Crystal; Space group; Functional; Result
LaIn3Si2; P6/mmm; DFT-PBEsol; "ρ 6.366 g/cm3; mean NN distance 2.958 angstrom; lattice parameter along the a axis 5.960 angstrom; c-axis length 4.574 angstrom; average distance from the In site to its 8 nearest neighbors 2.921 angstrom"
TaTiGeSi3; C2; DFT-PBE; "ρ 7.179 g/cm3; mean NN distance 2.575 angstrom; lattice parameter along the a axis 4.865 angstrom; cell parameter along the b axis 8.422 angstrom; c-axis length 4.985 angstrom; lattice parameter β (conventional cell) 119.1 °"
SnMoSe4; P2/m; rev-vdW-DF2; "ρ 6.250 g/cm3; mean NN distance 2.582 angstrom; lattice parameter along the a axis 5.734 angstrom; cell parameter along the b axis 3.563 angstrom; c-axis length 6.908 angstrom; lattice parameter β (conventional cell) 92.90 °"
Sb4Si3O12; I-43d; DFT-PBEsol; "ρ 4.697 g/cm3; mean NN distance 1.728 angstrom; lattice parameter along the a axis 10.26 angstrom; average distance from the Sb site to its 3 nearest neighbors 2.025 angstrom"